Computed values

Q: What does r²SCAN+U give for Ni2MnO4 (space group Imma)?
A: The D_calc is 5.53 g cm⁻³.

Task: estimate the r²SCAN result for K2PdAs2 (space group Cmcm).
Answer: D_calc 3.78 g cm⁻³, cohesive energy per atom 2.76 eV per atom and DOS at the Fermi level 0.39 per eV per atom

Task: estimate the r²SCAN+rVV10 result for Mg2CrV2O6 (space group C2).
Answer: D_calc 4.59 g cm⁻³ and cohesive energy per atom 5.79 eV per atom

Task: estimate the r²SCAN+rVV10 result for PaOF3 (space group Cmcm).
Answer: D_calc 6.78 g cm⁻³ and cohesive energy per atom 6.45 eV per atom

Task: estimate the r²SCAN result for TaBe4C3 (space group P6_3/mmc).
Answer: D_calc 6.68 g cm⁻³, cohesive energy per atom 6.09 eV per atom and DOS at the Fermi level 0.208 per eV per atom

Task: estimate the r²SCAN result for Cs2GdGaO4 (space group P2_1).
Answer: D_calc 5.50 g cm⁻³, energy relative to competing phases 34 meV atom⁻¹ and cohesive energy per atom 4.82 eV per atom

Task: estimate the r²SCAN result for Gd2ZnSb4 (space group P-4m2).
Answer: D_calc 7.70 g cm⁻³, energy relative to competing phases 28 meV atom⁻¹, cohesive energy per atom 3.60 eV per atom and DOS at the Fermi level 0.31 per eV per atom

Task: estimate the r²SCAN result for Fe3TiS4 (space group P-43m).
Answer: D_calc 3.47 g cm⁻³ and cohesive energy per atom 4.58 eV per atom

Task: estimate the r²SCAN result for Mg3Zn3Sb4 (space group P3m1).
Answer: D_calc 5.22 g cm⁻³, energy relative to competing phases 22 meV atom⁻¹, cohesive energy per atom 2.24 eV per atom and DOS at the Fermi level 0.09 per eV per atom

Q: What does rev-vdW-DF2 give for (As2I4)(NH3) (space group P1)?
A: The D_calc is 4.17 g cm⁻³.

Task: estimate the r²SCAN result for Gd12Co4Cu3 (space group Immm).
Answer: D_calc 8.20 g cm⁻³, energy relative to competing phases 55 meV atom⁻¹, cohesive energy per atom 4.19 eV per atom and DOS at the Fermi level 0.63 per eV per atom

Task: estimate the HSEsol result for BiTh3Se4Cl (space group Amm2).
Answer: D_calc 9.17 g cm⁻³

Task: estimate the GGA-PBE result for Ga3O3(PO4) (space group R3m).
Answer: D_calc 4.62 g cm⁻³ and cohesive energy per atom 4.98 eV per atom
Experimentally, it has a density of 4.807 g/cm³ (single crystal, 293 K, X-ray density, single-crystal XRD).

Q: What does r²SCAN give for HoNiGe (space group Pnma)?
A: The D_calc is 9.50 g cm⁻³, the energy relative to competing phases is -40 meV atom⁻¹ and the DOS at the Fermi level is 0.51 per eV per atom.

Task: estimate the r²SCAN+U result for NiScO3 (space group Cmcm).
Answer: D_calc 4.71 g cm⁻³, energy relative to competing phases 127 meV atom⁻¹ and DOS at the Fermi level 0.04 per eV per atom

Q: What does r²SCAN give for NbVF6 (space group P-1)?
A: The D_calc is 3.70 g cm⁻³, the energy relative to competing phases is 4 meV atom⁻¹ and the cohesive energy per atom is 5.24 eV per atom.

Q: What does r²SCAN give for Y2Ir6P (space group R-3m)?
A: The D_calc is 14.59 g cm⁻³, the cohesive energy per atom is 6.65 eV per atom and the DOS at the Fermi level is 0.84 per eV per atom.

Task: estimate the GGA-PBE result for MnTi2O4 spinel.
Answer: D_calc 4.52 g cm⁻³, energy relative to competing phases 162 meV atom⁻¹ and cohesive energy per atom 6.31 eV per atom
Experimentally, it has a density of 4.37 g/cm³ (spinel, pycnometry).

Task: estimate the r²SCAN result for fluorite-type platinum dialuminide.
Answer: D_calc 8.04 g cm⁻³, energy relative to competing phases -30 meV atom⁻¹, cohesive energy per atom 5.25 eV per atom and DOS at the Fermi level 0.38 per eV per atom
Experimentally, PtAl2 (Fm-3m) has a density of 7.963 g/cm³ (X-ray).

Task: estimate the r²SCAN+rVV10 result for Tl2SrGeS4 (space group Cc) (no spin).
Answer: D_calc 5.48 g cm⁻³ and cohesive energy per atom 3.82 eV per atom

Q: What does r²SCAN give for Ca2VO3I (space group P2_1/m)?
A: The D_calc is 4.22 g cm⁻³, the cohesive energy per atom is 5.35 eV per atom and the DOS at the Fermi level is 0.156 per eV per atom.

Task: estimate the r²SCAN+rVV10 result for MnCrO4 (space group Cmmm).
Answer: D_calc 5.11 g cm⁻³, energy relative to competing phases 20 meV atom⁻¹, cohesive energy per atom 5.24 eV per atom and DOS at the Fermi level 0.14 per eV per atom

Q: What does GGA-PBE give for KMn2SnO6 (space group Cmcm)?
A: The D_calc is 3.85 g cm⁻³, the energy relative to competing phases is 65 meV atom⁻¹ and the cohesive energy per atom is 4.72 eV per atom.

Task: estimate the r²SCAN result for ThMnSi (space group P4/nmm).
Answer: D_calc 8.40 g cm⁻³, energy relative to competing phases -6 meV atom⁻¹, cohesive energy per atom 5.17 eV per atom and DOS at the Fermi level 0.43 per eV per atom

Q: What does r²SCAN give for GdCo2Be3 (space group P6/mmm)?
A: The D_calc is 6.81 g cm⁻³, the energy relative to competing phases is 88 meV atom⁻¹, the cohesive energy per atom is 4.23 eV per atom and the DOS at the Fermi level is 0.66 per eV per atom.

Q: What does r²SCAN give for LuCuS2 (space group Pnma)?
A: The D_calc is 6.38 g cm⁻³, the energy relative to competing phases is -16 meV atom⁻¹ and the cohesive energy per atom is 5.09 eV per atom.

Task: estimate the r²SCAN result for AcScO3 (space group Pnma).
Answer: D_calc 7.64 g cm⁻³, energy relative to competing phases -95 meV atom⁻¹ and cohesive energy per atom 7.04 eV per atom

Task: estimate the r²SCAN+D4 result for BiBO3 (space group R3m).
Answer: D_calc 7.35 g cm⁻³

Q: What does r²SCAN+rVV10 give for Si4BiAs5 (space group P-3m1)?
A: The D_calc is 4.73 g cm⁻³, the energy relative to competing phases is 60 meV atom⁻¹ and the cohesive energy per atom is 3.75 eV per atom.

Task: estimate the r²SCAN+rVV10 result for NOI (nitrosyl iodide) (space group C2/m).
Answer: D_calc 3.78 g cm⁻³, energy relative to competing phases 323 meV atom⁻¹ and cohesive energy per atom 2.86 eV per atom

Task: estimate the r²SCAN+rVV10 result for K2FeGaO4 (space group P1).
Answer: D_calc 3.67 g cm⁻³, energy relative to competing phases 11 meV atom⁻¹ and cohesive energy per atom 4.60 eV per atom

Q: What does r²SCAN give for LaMnNi4 (space group Cccm)?
A: The D_calc is 8.03 g cm⁻³, the energy relative to competing phases is 28 meV atom⁻¹, the cohesive energy per atom is 4.54 eV per atom and the DOS at the Fermi level is 0.53 per eV per atom.